HISS gives oxygen vacancy with incorporated nitrogen near the interface between amorphous La2O3 and the amorphous SiO2 beneath it (distance from interface 1 into the amorphous La2O3: 1.8 Å) (remark: one site in one model; the defect moves or rebonds away from this site; a lower structure may be missing; includes a wider rearrangement of the stack; not checked against measurements) an energy released on binding a free N atom, with the defect in charge state +2 both before and after of 2.33 eV.
PW6B95-D3(BJ)//ωB97X-D3(BJ) predicts that gaseous Re(SiH2Cl)Cl4 (remark: the singlet is spin-contaminated, so the true gap may be twice this; strong spin-orbit coupling is left out) has a S–T gap (E_singlet − E_triplet) of 26.7 kJ/mol.
LC-ωPBE-D3(BJ)/SMD//B3LYP-D4 with no outer waters and a literature proton hydration energy predicts that [Mn(C6H6O7)(H2O)3](aq) + H2O ⇌ [Mn(C6H5O7)(H2O)4]⁻(aq) + H⁺(aq) (ligand, in any protonation state: citrate) (remark: the same calculation in ωB97M-V/SMD missed its lab check; the method's mean absolute error on like measurements is 4.1 log units) has a pKa value at 25 °C of 11.1.
hybrid DFT (HSE06) predicts that the Zr_{Hf}-V_{O} associate in o-HfO2 (space group Pca2_1) (charge +1, spin 1/2, on the O site with 3 Hf at a mean 2.10 Å, about C1 symmetry, nucleus: Hf with 6 O at 2.03 to 2.18 Å, 3.88 Å from the atom with the most spin) (remark: the electron may be partly the host's own; the isotropic part lacks core polarization) has an isotropic hyperfine coupling constant of ¹⁷⁷Hf of 95.5 MHz and an axial part (A∥ − A_iso)/2 of the ¹⁷⁷Hf hyperfine tensor of 7.76 MHz.